First-principles data

With LC-ωPBE-D3(BJ)/SMD//B3LYP-D4, we obtain for H3O⁺-assisted hydrolysis of Ga(OH)2(H2O)–PH2 (a cluster mimicking GaP) at the Ga–P bond in water (1 M etchant, +4 explicit H2O, hydrolytic cleavage) (remark: this method missed its lab check; the metal has fewer neighbors than in many solids, so may react far more easily than its film; the metal may hold too few waters; ωB97M-V's barriers on metals are below measured ones) a Gibbs energy barrier at 25 °C (largest rise from the reactants or any minimum reached first) of 54.5 kJ/mol and a log10 of the Eyring rate per bond in s⁻¹ (25 °C, 1 mol/L of etchant) of 3.2.
Calculations on interstitial F in amorphous In-Zn oxide (In:Zn = 1:3) (at a site where it rests at charge -1 as a fluoride ion, with F bonded to Zn at 2.03 Å, Zn at 2.09 Å, Zn at 2.26 Å, Fermi level at the conduction band minimum, against ½F2) with HISS (remark: a learned potential made the glass; not checked against measurements; one site in one model) yield a formation energy (charge -1) of -3.59 eV.
Calculations on Hf0.5Zr0.5O2:Ti (Pca2₁, Ti on 25% of cation sites) (stress-free, one Hf12Zr12Ti8O64 SQS, monodomain, 1 = long axis, 3 = polarization direction with fluorite as the nonpolar reference) with r2SCAN+rVV10 (remark: not checked against measurements) yield an elastic constant C11 of 210 GPa, an elastic constant C22 of 361 GPa, an elastic constant C33 of 358 GPa, an elastic constant C23 of 100 GPa, an elastic constant C13 of 33 GPa and an elastic constant C12 of 63 GPa.
With r2SCAN+rVV10, we obtain for TiF4 adsorbed on OH-terminated amorphous HfO2 (6.7 OH nm⁻²) (0.84 intact molecules per nm²) (remark: partly dissociated, with a bond stretched by over 18%; one small patch, and a learned potential made the glass; a bond of the surface opens) a net Bader charge on the adsorbate of -0.25 e and a vacuum level shift on adsorption of 0.85 eV.
Calculations on the W_Ti defect 3.8 Å beneath the Si/Ti-terminated (0001) surface of Ti5Si3 with BEEF-vdW on rescaled rev-vdW-DF2 geometries (remark: the same calculation in rev-vdW-DF2 missed its lab check on pure metals; not fully relaxed) yield a substitution energy (W taken from solid W, Ti returned to solid Ti) of 0.53 eV.
With HSE06 on r2SCAN geometries, we obtain for an O atom (bonded to 1 In, 1 Ga and 1 Zn; 3.88 Å from the defect) at an O vacancy holding one H (charge +1; as H on metal; the missing O was bonded to 2 In and 2 Zn; nearest metals Zn at 1.8 Å, Zn at 2.0 Å, In at 2.3 Å, In at 2.6 Å and Ga at 3.4 Å) in amorphous oxide with a metal composition of In:Ga:Zn = 2:1:1 (remark: such values missed their lab check; a learned potential made the glass; the sign means little, as η is near 1) a quadrupole coupling C_Q of ¹⁷O of 4.43 MHz.
With B3LYP-D4/C-PCM, we obtain for the intermediate in the aqueous cleavage of the Ge-Ge bond of Ge(GeH3)F2-GeH3 (a cluster model of germanium) by water (3 further explicit waters, in pure water, direct path with no adduct; at this point: with the bond broken and a new group on the center) a Ge-Ge distance (bond to the leaving group) of 4.325 Å, a Ge-O distance (new bond) of 1.786 Å and an angle between the new bond and the bond to the leaving group of 56 degrees.
Calculations on gallium-site arsenic (As_{Ga}) in rhombohedral ZnInGaO4 (R3m, No. 160) (ordered structure, charge state +2, phonon-carrier scattering neglected, defect concentration 1×10²⁰ cm⁻³, directionally averaged) with r2SCAN + T-matrix and Boltzmann transport (remark: this method missed its lab check on dopants that give free carriers; the defect's scattering is probably a little low; the real, disordered material conducts heat much less well; probably a little high, from the phonon mesh) yield a reduction of the lattice thermal conductivity at 300 K of 9.7 % and an added thermal resistivity at 300 K of 4.3 m K/kW.
Calculations on COS adsorbate on the (0001) surface of α-quartz SiO2 with a geminal silanol coverage of 9.7 per nm² (0.70 intact molecules per nm²) with r2SCAN+rVV10 yield a deformation energy of the surface of 0.01 eV, a deformation energy of the adsorbate of 0.00 eV, an interaction energy of the deformed adsorbate and surface of -0.27 eV, a nonlocal dispersion term of the adsorption energy of -0.14 eV, a zero-point energy change on adsorption of 0.01 eV and a highest harmonic wavenumber of the adsorbate of 2102 cm-1.
With r2SCAN molecular dynamics, we obtain for a lattice C atom given an initial recoil energy in hexagonal SiC (P63mc, No. 186) (4H polytype, on one of the polytype's inequivalent sites, bonded to 4 Si, 192-atom cell at 0 K, kicked about 3° off [11-20], 36° from pointing at a bonded neighbour, on a line that passes 0.2 Å from the C atom 3.1 Å ahead, one trajectory after a recoil of 20.6 eV) a potential energy over the perfect crystal's (at 23.69 fs) of 16.57 eV, a potential energy over the perfect crystal's (at 37.62 fs) of 15.91 eV, a potential energy over the perfect crystal's (at 53.63 fs) of 17.20 eV, a potential energy over the perfect crystal's (at 82.13 fs) of 15.41 eV, a potential energy over the perfect crystal's (at 122.87 fs) of 15.23 eV and a potential energy over the perfect crystal's (at 180.45 fs) of 14.90 eV.
With rev-vdW-DF2, we obtain for solid La(C13H23)3 (C13H23 has SMILES C=C(C=C([CH2-])C(C)(C)C)C(C)(C)C) (2 formula units per primitive cell of the P-1 molecular crystal) a density of 1.210 g/cm³.
With r2SCAN-D4//ωB97X-D3(BJ), we obtain for the gas-phase dissociative electron attachment e⁻ + Mg(NH2)(OiPr) → Mg(OiPr) + NH2⁻ (remark: not checked against measurements) a thermochemical threshold energy at 0 K of 2.75 eV.
With rev-vdW-DF2, we obtain for the cyclic adsorbate CH(SiCl2)CHCHCHCH on the Si termination of HfSi(210) (lattice constants a > c > b) a net Bader charge on the adsorbate of -0.86 e, a work function change on adsorption (one adsorbate per 1.07 nm²) of -0.17 eV and a highest harmonic wavenumber of the adsorbate of 3136 cm-1.
Calculations on the reaction N-H* + AlCl3 → N-AlCl2* + HCl (first ligand exchange) on β-Si3N4(0001) bearing 6.0 NH2 groups and 6.0 NH groups per nm² (1.50 nm² surface cell) with rev-vdW-DF2//r2SCAN+rVV10 (remark: not checked against measurements) yield an adsorption energy before reaction (negative if bound) of -2.18 eV, a reaction energy (from the separated reactants to the separated products) of -0.53 eV, a reaction energy (from the separated reactants to the separated products, at the best site found) of -0.79 eV, a reaction energy (from the separated reactants to the adsorbed products, before desorption) of -0.93 eV and a desorption energy of the gaseous product of 0.40 eV.
Calculations on the initial uptake of bis(cyclopentadienyl)cobalt after the inhibitor acetic acid (100 Pa; a layer with a one-molecule gap in each cell wherever it stays, which leaves SiOCH with none) on pristine Cu(111) against a methylated amorphous SiO2 model of SiOCH bearing 2.8 Si-CH3 and 1.4 OH groups per nm² (p_precursor = 10 Pa) with transition-state theory on optB88-vdW//r2SCAN+rVV10 (no better than guessing on published processes) (remark: r2SCAN+rVV10 missed its lab check on sticking probabilities; first steps on ideal surfaces, not a film's selectivity; one patch of a glass that a learned potential made; the slab may have a lower form; this approach missed its lab check on selectivity; uptake on Cu(111) is rough) yield a log10 of the uptake rate on Cu(111) over that on SiOCH (150 °C) of -7.7, a log10 of the uptake rate on Cu(111) over that on SiOCH (250 °C) of -7.3 and a log10 of the uptake rate on Cu(111) over that on SiOCH (350 °C) of -6.9.
Calculations on the Σ57 STGB with boundary plane (871) and tilt axis [-111] in bcc tungsten with GGA-PBEsol (remark: not checked against measurements) yield a work of separation of 5.46 J/m².
Calculations on Cu (Fm-3m) (under a constant hydrostatic tension of 2 GPa, in shear on (111) along [11-2], other stresses relaxed, stress and strain counted from the hydrostatic state) with r²SCAN yield a volume change (at 13.1% shear strain) of 0.3 %, a volume change (at 14% shear strain) of 0.3 %, a volume change (at 15.8% shear strain) of 0.3 % and a volume change (at 17.5% shear strain) of 0.4 %.
Calculations on a C atom (bonded to 3 H and Ga; one of 3 alike) of intact adsorbed GaMe3 on hydroxylated α-Al2O3(0001) surface with 15.3 bridging OH groups per nm² (coverage 0.73 × 10¹⁴ cm⁻²) with r2SCAN+rVV10 yield a shortest bond length C-H of 1.09 Å, a longest bond length C-H of 1.10 Å, a bond length C-Ga of 2.00 Å and a height above the adsorbate-free surface's top heavy atom of 2.8 Å.
With LDA, we obtain for Gd-doped wurtzite GaN with Gd on 25% of cation sites (fully relaxed, one Ga36Gd12N48 SQS, uniform switching through the layered hexagonal (P6_3/mmc) structure) (remark: not checked against measurements) a switching barrier of 318.3 meV per formula unit and an energy of the reversed state relative to the start, with the dopants left in place of 9.8 meV per formula unit.
With LDA on r2SCAN geometries, we obtain for the (10-10) IDB* in hexagonal AlN (P63mc, No. 186) (ε_zz = +3% (z ∥ plane normal), enthalpy at the corresponding fixed σ_zz) (remark: not checked against measurements) a fault energy of 223 mJ/m².
With vdW-DF2, we obtain for clean TiC(100) with adsorbed H2S (0.82 intact molecules per nm²) (remark: the same calculation in r2SCAN+rVV10 missed its lab check; at best metastable, as a reacted form is lower in r2SCAN+rVV10) an adsorption energy (negative if bound) of -0.41 eV.
With PBE0-D3(BJ)//ωB97X-D3(BJ), we obtain for the gas-phase reaction between MoO2F2 and CH3OH yielding the addition product MoO(CH3O)(OH)F2 (remark: not checked against measurements) a reaction enthalpy at 298 K of -48.7 kJ/mol.
With HSE06 (partly with r2SCAN force constants) + T-matrix and Boltzmann transport, we obtain for As on Ge's site in rutile GeO2 (P42/mnm) (charge +1, no free-carrier scattering, 1e20 defects/cm³, 300 K, relaxation-time approximation) (remark: the same calculation in r2SCAN missed its lab check on dopants that give free carriers; the defect's scattering is probably a little low; the change in the bonds probably reaches beyond the atoms calculated) a phonon frequency (below which 50% of the heat is carried) of 4.0 THz and a phonon mean free path (below which 50% of the heat is carried) of 72 nm.
Calculations on the gas-phase ion-pair formation e⁻ + InMe2(PH3) → InMe(PH3)⁺ + CH3⁻ + e⁻ with CCSD(T)//ωB97X-D3(BJ) (remark: not checked against measurements) yield a thermochemical threshold energy at 0 K of 7.98 eV.
Calculations on the reaction Sr-O + H2O → Sr-OH + H-O of one molecule with one Sr-O bond in amorphous SrTiO3 (at one 2.76 Å bond picked for a low transition state, with the attacked Sr bonded to 7 O, and the leaving O to 2 Ti and 2 Sr at angles of 93°, 95° and 135° to the bond, in the product) with r2SCAN+rVV10 (remark: a learned potential made the glass; other bonds change too; the attacked bond doesn't fully break) yield a distance from the attacked Sr to the leaving O of 2.76 Å, a distance from the attacked Sr to the molecule's O of 2.81 Å, a distance from the molecule's O to the transferred H of 1.64 Å and a distance from the leaving O to the transferred H of 1.02 Å.
Calculations on Rh on Al's site in RuAl (Pm-3m) with r²SCAN (remark: not checked against measurements) yield a formation energy relative to that of Rh's most stable site (extreme Ru-rich limit, where a native defect costs no energy) of 1.41 eV, a formation energy relative to that of Rh's most stable site (extreme Al-rich limit, where a native defect costs no energy) of 3.31 eV and a formation energy relative to that of Rh's most stable site (chemical potentials midway between their two extremes) of 2.36 eV.
Calculations on the NH2⁺ + ZnH + 2e⁻ fragmentation channel of gas-phase ZnH(NH2) under electron impact with B2GP-PLYP-D3(BJ)//ωB97X-D3(BJ) (remark: not checked against measurements) yield a thermochemical threshold energy at 0 K of 14.68 eV.
Calculations on the fcc Cu(111) / Sc-terminated C15 Al2Sc(111) junction (stacking listed from the bottom, 4:1 coincidence supercell, up to 2.8% strain, close-packed rows aligned) with PBEsol + Landauer transport (remark: the same calculation in r2SCAN missed its lab check on sharp joins of pure metals; an idealized interface) yield a specific resistance of 1.44 fΩ m², a mean electron reflection probability (incident from the lower Cu) of 68.0 %, a mean electron reflection probability (incident from the upper Al2Sc) of 34.1 % and a Landauer conductance per area of 0.3545 ×10¹⁵ S/m².
Calculations on the elementary step CCHCO* + * → CHC* + CO* on Ru(10-15) with rev-vdW-DF2 (remark: this method missed its lab check) yield an activation barrier from the adsorbed reactant of 0.21 eV.
Calculations on diethylzinc adsorbed on bare TiN(100) slab (1.16 nm² supercell) with transition-state theory on optB88-vdW//r2SCAN+rVV10 (remark: not checked against measurements) yield a Arrhenius activation energy of molecular desorption (250 °C) of 0.95 eV, a log10 of the rate constant of molecular desorption in s⁻¹ (150 °C) of 6.0, a log10 of the rate constant of molecular desorption in s⁻¹ (250 °C) of 8.1, a log10 of the rate constant of molecular desorption in s⁻¹ (350 °C) of 9.6 and a log10 of the rate constant of molecular desorption in s⁻¹ (450 °C) of 10.6.
Calculations on solid Mo(C4H6F3O)4O (C4H6F3O has SMILES CC(C)([O-])C(F)(F)F) (molecular crystal, space group P-1, hypothetical packing copied from the W analogue) with rev-vdW-DF2 yield a density of 1.800 g/cm³ and a lowest optical phonon wavenumber at Γ of 13 cm-1.
With rev-vdW-DF2, we obtain for triclinic TaI4 (P-1, No. 2) a volume of 38.9 Å³/atom.